{"formula": "Mg2YAsO6", "sg": "R3", "case": "R3 order with 100% unlike pairs", "xc": "r²SCAN", "cell volume per atom [Å³ per atom]": 11}